Simulation summary

intermediate of the gas-phase reaction Hf(CH3)2Cp2 + Si(OH)3(Si(OH)3) → Hf(Si(OH)3)(CH3)Cp2 + Si(OH)3(CH3), singlet, whose only reacting bonds are the old Si-Si and the new Si-C; second reactant: a molecular model of an oxygen vacancy, which is an Si-Si bond; surface modeled: silica by PBE0-D3(BJ)//ωB97X-D3(BJ) (remark: not checked against measurements) → relative enthalpy at 298 K (vs. separated reactants) -80.5 kJ mol⁻¹